Calculated properties

cyclo[C(CH2)CHCHCHCHCH] adsorbed on Mo(110) precovered with 9.1 O per nm², 1.75 nm² surface supercell
functional: r2SCAN+rVV10//rev-vdW-DF2
remark: the same calculation in rev-vdW-DF2 missed its lab check on clean surfaces
formation energy (against CH4(g) and H2(g)): 6.42 eV

Mo(HN(CH3)2)(N(CH3)2)3(NH) adsorbed on Mo/N-terminated β-Mo2N(001)
functional: optB88-vdW//rev-vdW-DF2
remark: the same calculation in rev-vdW-DF2 missed its lab check
formation energy (against Mo(s), CH4(g), NH3(g) and H2(g)): 3.15 eV

atomic H adsorbed on Ru(0001) precovered with 1.9 dmbd per nm², 1.59 nm² cell, dmbd: 2,3-dimethylbutadiene
functional: RPBE//rev-vdW-DF2
remark: the same calculation in rev-vdW-DF2 missed its lab check on clean surfaces
formation energy (against H2(g)): -0.42 eV

CHC(O)O/Rh(111) adsorption system
functional: RPBE//rev-vdW-DF2
remark: the same calculation in rev-vdW-DF2 missed its lab check
formation energy (against CH4(g), H2O(g) and H2(g)): 4.16 eV

interstitial oxygen in low-density amorphous InGaZnO$_4$ (5.53 g/cm³), peroxide dumbbell when relaxed at charge 0, O–Zn 1.96 Å and O–In 2.13 Å at one end, O–In 2.18/2.24/2.33 Å at the other, ε$_F$ at CBM, vs. ½O$_2$
functional: HISS
remark: a learned potential made the glass; not checked against measurements, and a related check on crystals missed; one site in one model; includes a lasting rearrangement of the glass
formation energy (charge -2): -1.57 eV

CH$_3$CHCHC adsorbed on C54-TiSi$_2$(111) with Si termination
functional: rev-vdW-DF2
remark: this method missed its lab check
formation energy (against CH4(g) and H2(g)): 3.83 eV

CH3C(CH)CH2 adsorbed on Si-terminated hexagonal MoSi2(10-11)
functional: optB88-vdW//rev-vdW-DF2
remark: the same calculation in rev-vdW-DF2 missed its lab check
formation energy (against CH4(g) and H2(g)): 2.69 eV

Cu(111) with adsorbed SiClCH3
functional: RPBE//rev-vdW-DF2
remark: the same calculation in rev-vdW-DF2 missed its lab check
formation energy (against CH4(g), SiH4(g), HCl(g) and H2(g)): -0.18 eV

OSiO adsorbed on the Si-terminated CoSi$_2$(111) surface
functional: r2SCAN+rVV10//rev-vdW-DF2
remark: the same calculation in rev-vdW-DF2 missed its lab check
formation energy (against H2O(g), SiH4(g) and H2(g)): -2.58 eV

interstitial O in amorphous In-Ga-Zn oxide (In:Ga:Zn = 3:1:1), at a site where it rests at charge 0 as a peroxide ion, with O bonded to Zn at 1.96 Å, In at 2.22 Å, In at 2.26 Å, and O bonded to Ga at 2.03 Å, Zn at 2.05 Å, In at 2.59 Å, Fermi level at the conduction band minimum, against ½O2
functional: DD-PBE0
remark: a learned potential made the glass; not checked against measurements, and a related check on crystals missed; one site in one model
formation energy (charge 0): 0.95 eV
formation energy (charge -2): -1.44 eV

Al(CH$_3$CH(CH$_2$)CH$_3$)2 adsorbed on the Al-terminated Al$_3$Ta(110) surface
functional: RPBE//rev-vdW-DF2
remark: the same calculation in rev-vdW-DF2 missed its lab check; some starts fell apart, so it may be short-lived
formation energy (against Al(s), CH4(g) and H2(g)): 6.63 eV

amorphous Ga$_2$O$_3$ containing one interstitial N$_2$ molecule, relative to N$_2$ gas with E$_F$ at the conduction band minimum, for a void-adjacent site whose q = 0 configuration is molecular N$_2$ with neither N metal-bound
functional: DD-PBE0
remark: a learned potential made the glass; not checked against measurements; without dispersion; one site in one model
formation energy (charge 0): 0.19 eV